DFT results

crystal & space group & system & method & remark & result & measured \\
\hline
AlCl3 & R-3 & - & LDA & - & softest optical mode frequency at q = 0 (negative if unstable) 121.0 1/cm & - \\
K$_2$SrTa$_2$O$_7$ & I4/mmm, #139 & at 12 GPa & r2SCAN & - & softest optical mode frequency at q = 0 (negative if unstable) 71.61 1/cm; ⟨ε$_∞$⟩ 3.924; polarization-averaged long-wavelength refractive index 1.981; Δn (n$_e$ − n$_o$) -0.083 & - \\
KBrCl2 & R-3m & - & r2SCAN & - & softest optical mode frequency at q = 0 (negative if unstable) 82.39 1/cm; ⟨ε$_∞$⟩ 2.508; polarization-averaged long-wavelength refractive index 1.584; Δn (n$_e$ − n$_o$) 0.546 & - \\
MgCaO2 & R3m & at 4 GPa & AM05 & - & softest optical mode frequency at q = 0 (negative if unstable) 104.7 1/cm; ⟨ε$_∞$⟩ 3.265; polarization-averaged long-wavelength refractive index 1.807; Δn (n$_e$ − n$_o$) -0.046 & - \\
Mg$_2$AsP$_7$ & P1, #1 & - & PET-OMAD-S (machine-learned potential) & - & softest optical mode frequency at q = 0 (negative if unstable) 97.71 1/cm & - \\
Hg$_2$Zn$_4$S$_5$Se & R3m, #160 & (0001) in-plane biaxial strain of +2% & PBEsol & - & softest optical mode frequency at q = 0 (negative if unstable) 21.97 1/cm & - \\
rhombohedral tricalcium silicate & R3m, #160 & uniaxial [0001] strain of +1%, laterally clamped & PBEsol & - & softest optical mode frequency at q = 0 (negative if unstable) 75.00 1/cm; ⟨ε$_∞$⟩ 3.271; polarization-averaged long-wavelength refractive index 1.809; Δn (n$_e$ − n$_o$) 0.004 & unstrained Ca3SiO5 (hatrurite, R3m): refractive index 1.723 (at 589 nm, in the basal plane), size of the birefringence 0.006 (at 589 nm, approximate value, natural mineral) \\
YScCu2Ge2 & P3m1 & - & r2SCAN & - & softest optical mode frequency at q = 0 (negative if unstable) 90.68 1/cm & - \\
Ag8Al & I4/mmm & -3% biaxial strain in the (110) plane & SevenNet-l3i5 (machine-learned potential) & - & softest optical mode frequency at q = 0 (negative if unstable) 75.07 1/cm & - \\
CdMg$_3$S$_4$ & R3m, #160 & at 0.5 GPa & r2SCAN & - & softest optical mode frequency at q = 0 (negative if unstable) 43.41 1/cm & - \\
Ti$_4$PtLi & P4/mmm, #123 & - & r2SCAN & - & softest optical mode frequency at q = 0 (negative if unstable) 114.6 1/cm & - \\
MgBe$_2$ZnS$_4$ & P$\bar{4}$2m, #111 & (001) in-plane biaxial strain of -1% & SevenNet-0 (machine-learned potential) & - & softest optical mode frequency at q = 0 (negative if unstable) 110.1 1/cm & - \\
KCd$_2$InSe$_4$ & I$\bar{4}$2m, #121 & (001) in-plane biaxial strain of +3% & HSE06 & doubtful: it relaxed to a cell whose proportions differ from the given one's by over 8% & softest optical mode frequency at q = 0 (negative if unstable) 44.89 1/cm & - \\
Y$_2$RhGa$_3$ & Cm, #8 & - & PBEsol & - & softest optical mode frequency at q = 0 (negative if unstable) 86.85 1/cm; electron-phonon coupling constant λ 0.555; electron mean free path (EMFP) at 300 K 3.849 nm & - \\
Nb$_5$Ag & Cmmm, #65 & uniaxial [100] strain of +3%, laterally clamped & HSE06 & - & softest optical mode frequency at q = 0 (negative if unstable) 88.46 1/cm & - \\
ZrAs$_2$O$_6$F$_2$ & P$\bar{3}$m1, #164 & at 6 GPa & HSE06+D3 & doubtful: two programs disagree under rVV10 & softest optical mode frequency at q = 0 (negative if unstable) 67.91 1/cm & - \\
Ga$_5$AsSb$_4$ & Cm, #8 & - & PBEsol & - & softest optical mode frequency at q = 0 (negative if unstable) 49.09 1/cm & - \\
anti-ReO3 copper nitride & - & under uniaxial strain of -1.5% in the [111] direction & r2SCAN & - & softest optical mode frequency at q = 0 (negative if unstable) 89.68 1/cm & - \\
MgPt$_2$In & I4/mmm, #139 & (001) in-plane biaxial strain of -3% & r2SCAN & - & softest optical mode frequency at q = 0 (negative if unstable) 87.35 1/cm & - \\
lanthanum fluorosulfide (LaSF) & P6$_3$/mmc, #194 & - & PBEsol & - & softest optical mode frequency at q = 0 (negative if unstable) 82.06 1/cm; average κ$_L$ at 300 K 4.248 W/(m·K); κ$_{ph}$(300 K) perpendicular to the c axis 4.619 W/(m·K); lattice thermal conductivity in the c direction at 300 K 3.505 W/(m·K); lattice thermal conductivity (κ$_{xx}$ + κ$_{yy}$ + κ$_{zz}$)/3 at 300 K with one isotope per element 4.252 W/(m·K) & - \\
Mo6ZnSi & Pm-3 & - & PET-MAD-S 1.6 (machine-learned potential) & - & softest optical mode frequency at q = 0 (negative if unstable) 136.8 1/cm & - \\
CaGeP$_2$ & I$\bar{4}$2d, #122 & - & HSE06 & - & softest optical mode frequency at q = 0 (negative if unstable) 62.55 1/cm & - \\
vanadium pentasulfide (V$_2$S$_5$) & C2/c, #15 & in the unit cell of Ta$_2$S$_5$ & r2SCAN & - & softest optical mode frequency at q = 0 (negative if unstable) 57.03 1/cm & - \\
Ta$_2$NbAsN$_2$ & Amm2, #38 & - & HSE06 & - & softest optical mode frequency at q = 0 (negative if unstable) 161.0 1/cm & - \\